Crystal	Space group	Functional	Absorption cross section per unit volume of a small sphere in water from 400 to 700 nm [μm²/μm³]	Absorption cross section per unit volume of a small sphere in water from 700 to 1350 nm [μm²/μm³]
tetragonal Y3TiPt12	P4/mmm	r2SCAN	8.1	3.3